Simulation summary

crystal, space group, system, theory, result
Cu2SeBr2, "Pmmm, #47", at 1 GPa, r2SCAN+D3(BJ), density of states within about 0.2 eV of the Fermi level 0.784 states/eV per atom
ScSbTe2Se, -, freestanding sheet, r²SCAN, mean distance to the nearest neighbour 2.857 Å; height between the outermost atoms 6.876 Å; lattice constant a 4.151 Å; mean distance from the Sc site to its 6 nearest neighbours 2.864 Å